Task: estimate the HSE06 result for the Ba_Hf–Si_Hf complex in monoclinic HfO₂ (remark: the host may rearrange around Ba_Hf–Si_Hf(+1); a lower state of Ba_Hf–Si_Hf(+1) may be missing).
Answer: magnetic moment (q = +1) 1 μB

Q: What does HSE06 give for the Mg_Si–V_C complex in 4H-SiC?
A: The magnetic moment (q = +1) is 1 μB, the magnetic moment (q = 0) is 0 μB, the magnetic moment (q = -1) is 1 μB and the magnetic moment (q = -2) is 0 μB.